Calculated properties

With r2SCAN, we obtain for a hydrogen–hydrogen defect pair (H_i–H_i) in β-Ga2O3 (charge 0, Cs symmetry) (remark: the structure may be metastable in r2SCAN) a bond length r(H–H) in the defect center of 0.736 Å and a total spin magnetic moment of 0 μB.

With HSE06 at r2SCAN's lattice, we obtain for interstitial H next to interstitial H in HfZrO4 [Pc] (polar orthorhombic phase, Hf and Zr in alternate (001) planes, charge 0, C1 symmetry) a bond length r(H–H) in the defect center of 0.745 Å.

Calculations on interstitial H next to interstitial H in 4H-SiC [P63mc] (4H polytype, charge 0, C3v symmetry) with HSE06 at r2SCAN's lattice yield a bond length r(H–H) in the defect center of 0.750 Å.

Calculations on a hydrogen–hydrogen defect pair (H_i–H_i) in tungstenite (WS2) [P63/mmc, #194] (2H polytype, at the measured lattice, charge 0, C2h symmetry) with r2SCAN yield a bond length r(H–H) in the defect center of 0.748 Å and a total spin magnetic moment of 0 μB.